{"compound": "Ta4Mo", "space_group": "C2/m", "method": "DFT-PBEsol", "longitudinal sound speed in the polycrystalline material [km s⁻¹]": 4.418, "transverse elastic wave velocity in the polycrystal [km s⁻¹]": 2.069, "θ_D from elastic constants [K]": 269.0}